substitutional N on the O site in amorphous In-Ga-O (In:Ga = 3:1) (O site with Ga–O = 2.01 Å and In–O = 2.07, 2.08, 2.28 Å before defect formation) was studied in HISS (remark: a learned potential made the glass; not checked against measurements, and a related check on crystals missed; one site in one model), where its reaction energy E$_{r}$ for occupying the vacant O site from ½N$_{2}$ (charge state going from 0 to -1, electron chemical potential at the CBM, negative if downhill) equals 0.13 eV and its reaction energy E$_{r}$ for occupying the vacant O site from ½N$_{2}$ (charge state going from +2 to -1, electron chemical potential at the CBM, negative if downhill) equals 0.21 eV.

Within r²SCAN molecular dynamics, one impact of a neutral 6.8 eV Xe atom on clean (111)-oriented platinum surface (impact at 45° to the surface normal on a slab at 0 K, incoming line at perpendicular distances of 0.88 and 1.29 Å from two uppermost Pt atoms) (remark: one trajectory, not a mean) is found to have a deepest penetration of the xenon projectile beneath the uppermost slab atom (negative if it stays above that atom) of -1.84 Å, a projectile–Pt d$_{min}$ over the whole run of 2.14 Å and a maximum E$_{recoil}$ over all Pt atoms of the slab of 2.04 eV.

Within r²SCAN + one-dimensional multiphonon theory with HSE06 coupling, Ga$_{Zn}$–v$_{O}$ in InGaZnO$_{4}$ in P2/m (ordered-cation cell, O site, neighbours 2 Ga + 2 Zn, d$_{avg}$ = 1.99 Å, M = 1 μB (q = +2), M = 0 μB (q = +1), metastable at q = +2) (remark: one charge is never the lowest (negative U); the pair isn't bound at some charges; depends on where the coupling is taken; such values missed their lab check badly, and real capture can be far faster) is found to have a hole capture cross-section σ$_{p}$ at 300 K via direct multiphonon emission, defect charge q = +1 before capture of 5.9e-20 cm².

Within r²SCAN+rVV10, the reaction [C4H9O3P]H* + MoO2Cl2 → [C4H9O3P]MoO2Cl* + HCl at a full inhibitor layer of butylphosphonic acid (bound by BuPO3H2 → PC4H10O3* + ½ H2; 5.6 per nm²), less one molecule per cell, on bare TiN(100) (1.78 nm² cell) (remark: not checked against measurements) is found to have a final-state energy with products adsorbed, relative to reactants at infinite separation of -0.56 eV and a ΔE, separated reactants → separated products of -0.58 eV.

P42/nmc-phase Hf$_{0.5}$Zr$_{0.5}$O$_{2}$ with 6.25% Si cation substitution and uncompensated vacancies on 1.56% of the O sites (zero stress, one Hf$_{15}$Zr$_{15}$Si$_{2}$O$_{63}$ special quasirandom structure (SQS)) was studied in hybrid DFT (HSE06) (remark: not checked against measurements; the tetragonal cell is distorted, and is tetragonal only on average), where its calculated band gap (counting any defect levels) equals 2.16 eV.

the reaction cyclo[C(CH2CH3)(SiCl3)CHCHCHCH]* → (EtCp)* + SiCl3* on Ni/Si-terminated NiSi(010) (axes b < a < c) was studied in RPBE//rev-vdW-DF2 (remark: not checked against measurements), where its Δ$_{r}$E for separately adsorbed species equals -0.58 eV.

Within DFT (PBEsol), TiO$_{2}$ in the rutile structure with Al on 2 of the Ti sites and 1 O site left vacant in 8 formula units (single-domain (101) thin film coherent with SnO$_{2}$, at 0 K and constant strain, energetically preferred among sampled configurations, P1 structure, axes of the rutile parent cell) (remark: the same calculation in r2SCAN+rVV10 missed its lab check; the cell is polar, so this may be a frozen ferroelectric's response; undoped rutile TiO2 comes out much too soft) is found to have a lowest principal static dielectric constant of 16.5, a second-largest eigenvalue of the total (electronic + ionic) dielectric tensor of 49.1 and an ε$_{static}$ (largest eigenvalue) of 107.

the aqueous ligand exchange [Zn(H$_{2}$O)$_{6}$]²⁺ + Br⁻ → [ZnBr(H$_{2}$O)$_{5}$]⁺ + H$_{2}$O was studied in ωB97M-V/C-PCM//B3LYP-D4 with no outer waters (remark: the same calculation in ωB97M-V/SMD missed its lab check), where its log K for binding at 25 °C equals 4.7.